Calculated properties

r2SCAN meta-GGA gives HfNbMo4 (F-43m) a mean Hf Bader volume of 14.5 Å^3, a mean Nb Bader volume of 16.6 Å^3 and a mean Mo Bader volume of 18.5 Å^3.
r2SCAN+rVV10 gives K3Ce2PaS6 (C2/m) a mean K Bader volume of 21.0 Å^3, a mean Ce Bader volume of 21.2 Å^3, a mean Pa Bader volume of 21.3 Å^3 and a mean S Bader volume of 33.7 Å^3.
r2SCAN meta-GGA gives Mg4P6ON12 (I-43m) a mean Mg Bader volume of 5.7 Å^3, a mean P Bader volume of 3.3 Å^3, a mean O Bader volume of 25.8 Å^3 and a mean N Bader volume of 16.4 Å^3.
r2SCAN+rVV10 predicts that BaSrAuI (R3m) has a mean Ba Bader volume of 30.5 Å^3, a mean Sr Bader volume of 23.7 Å^3, a mean Au Bader volume of 46.1 Å^3 and a mean I Bader volume of 53.8 Å^3.
r2SCAN meta-GGA gives NiRh4Ge2 (R-3m) a mean Ni Bader volume of 9.6 Å^3, a mean Rh Bader volume of 16.2 Å^3 and a mean Ge Bader volume of 12.2 Å^3.
r2SCAN meta-GGA gives Ac2O2Se (P-3m1) a mean Ac Bader volume of 23.5 Å^3, a mean O Bader volume of 16.7 Å^3 and a mean Se Bader volume of 35.3 Å^3.
r2SCAN+rVV10 predicts that RaSrBr4 (R-3m) has a mean Ra Bader volume of 31.1 Å^3, a mean Sr Bader volume of 20.2 Å^3 and a mean Br Bader volume of 39.9 Å^3.
r2SCAN meta-GGA gives MgSn2F6 (P2_1/c) a mean Mg Bader volume of 4.4 Å^3, a mean Sn Bader volume of 27.1 Å^3 and a mean F Bader volume of 16.3 Å^3.
r2SCAN+rVV10 predicts that Sr4PbSe5 (I4/m) has a mean Sr Bader volume of 19.5 Å^3, a mean Pb Bader volume of 26.4 Å^3 and a mean Se Bader volume of 39.5 Å^3.
r2SCAN+rVV10 gives In2TeSe4 (I4/m) a mean In Bader volume of 19.0 Å^3, a mean Te Bader volume of 34.2 Å^3 and a mean Se Bader volume of 31.8 Å^3.
r2SCAN+rVV10 gives C15H14N2O (P-1) a mean C Bader volume of 10.1 Å^3, a mean H Bader volume of 6.1 Å^3, a mean O Bader volume of 19.4 Å^3 and a mean N Bader volume of 13.5 Å^3.
r2SCAN meta-GGA predicts that Sr6AgIn3 (P2_1/m) has a mean Sr Bader volume of 24.6 Å^3, a mean Ag Bader volume of 50.7 Å^3 and a mean In Bader volume of 52.3 Å^3.
r2SCAN meta-GGA predicts that Nb4Ni2C (Fd-3m) has a mean Nb Bader volume of 14.7 Å^3, a mean Ni Bader volume of 14.6 Å^3 and a mean C Bader volume of 11.2 Å^3.
r2SCAN meta-GGA predicts that Cu2HfS3 (C2/m) has a mean Cu Bader volume of 13.3 Å^3, a mean Hf Bader volume of 12.3 Å^3 and a mean S Bader volume of 24.3 Å^3.
r2SCAN+U gives FeAlIrO6 (P-31c) a mean Fe Bader volume of 7.8 Å^3, a mean Al Bader volume of 3.1 Å^3, a mean Ir Bader volume of 10.4 Å^3 and a mean O Bader volume of 11.4 Å^3.
r2SCAN meta-GGA predicts that Mg2Rh3In3 (Immm) has a mean Mg Bader volume of 6.2 Å^3, a mean Rh Bader volume of 23.1 Å^3 and a mean In Bader volume of 18.2 Å^3.
r2SCAN+rVV10 predicts that K3HBr2 (P-3m1) has a mean K Bader volume of 22.9 Å^3, a mean H Bader volume of 25.1 Å^3 and a mean Br Bader volume of 46.0 Å^3.
r2SCAN+rVV10 gives C6H4Br2S3 (P2_1/c) a mean C Bader volume of 9.8 Å^3, a mean H Bader volume of 6.1 Å^3, a mean S Bader volume of 24.5 Å^3 and a mean Br Bader volume of 34.6 Å^3.
r2SCAN meta-GGA predicts that Mg8Cu2Zn (Immm) has a mean Mg Bader volume of 8.1 Å^3, a mean Cu Bader volume of 48.0 Å^3 and a mean Zn Bader volume of 46.8 Å^3.
r2SCAN+rVV10 predicts that C19H11Cl2CuN3OS2 (P-1) has a mean Cu Bader volume of 11.2 Å^3, a mean C Bader volume of 10.2 Å^3, a mean O Bader volume of 14.3 Å^3, a mean N Bader volume of 12.6 Å^3, a mean H Bader volume of 6.0 Å^3 and a mean S Bader volume of 24.2 Å^3.
r2SCAN meta-GGA gives CaHf(SO4)3 (R3c) a mean Ca Bader volume of 12.2 Å^3, a mean Hf Bader volume of 10.1 Å^3, a mean S Bader volume of 3.4 Å^3 and a mean O Bader volume of 17.0 Å^3.
r2SCAN+rVV10 gives Sn4Bi (R-3m) a mean Sn Bader volume of 27.3 Å^3 and a mean Bi Bader volume of 29.9 Å^3.
r2SCAN meta-GGA predicts that C15 Laves phase CeMg2 has a mean Ce Bader volume of 31.1 Å^3 and a mean Mg Bader volume of 25.9 Å^3.
r2SCAN meta-GGA predicts that InSn4S5 (I4/m) has a mean In Bader volume of 20.1 Å^3, a mean Sn Bader volume of 22.3 Å^3 and a mean S Bader volume of 26.5 Å^3.
r2SCAN meta-GGA gives CaAu2 (Imma) a mean Ca Bader volume of 13.9 Å^3 and a mean Au Bader volume of 26.6 Å^3.
r2SCAN meta-GGA predicts that L12 TiZn3 (Pm-3m) has a mean Ti Bader volume of 11.1 Å^3 and a mean Zn Bader volume of 15.7 Å^3.
r2SCAN meta-GGA gives Cs2Pt(SeO3)2 (C2/m) a mean Cs Bader volume of 38.4 Å^3, a mean Pt Bader volume of 24.3 Å^3, a mean Se Bader volume of 17.5 Å^3 and a mean O Bader volume of 16.4 Å^3.
r2SCAN+rVV10 gives C14H15ClN2O2S (P-1) a mean C Bader volume of 9.2 Å^3, a mean H Bader volume of 6.0 Å^3, a mean O Bader volume of 15.1 Å^3, a mean N Bader volume of 13.4 Å^3, a mean S Bader volume of 31.2 Å^3 and a mean Cl Bader volume of 30.8 Å^3.
r2SCAN+rVV10 gives C10H23NO4 (P-1) a mean C Bader volume of 10.0 Å^3, a mean H Bader volume of 4.5 Å^3, a mean O Bader volume of 17.6 Å^3 and a mean N Bader volume of 7.3 Å^3.
r2SCAN meta-GGA gives ZrPt9Al2 (P4/mmm) a mean Zr Bader volume of 11.2 Å^3, a mean Pt Bader volume of 17.9 Å^3 and a mean Al Bader volume of 5.4 Å^3.
r2SCAN+rVV10 gives C36H30O6 (P-1) a mean C Bader volume of 10.4 Å^3, a mean H Bader volume of 7.1 Å^3 and a mean O Bader volume of 13.9 Å^3.
r2SCAN meta-GGA predicts that Ba2Pd2In (C2/c) has a mean Ba Bader volume of 28.2 Å^3, a mean Pd Bader volume of 27.6 Å^3 and a mean In Bader volume of 29.8 Å^3.